Calculated properties

With r²SCAN, we obtain for orthorhombic Zr$_3$Ti$_2$Zn$_3$ (space group Immm) an interband imaginary permittivity ε″ at 3 eV of 17 and an interband imaginary permittivity ε″ at 5 eV of 5.9.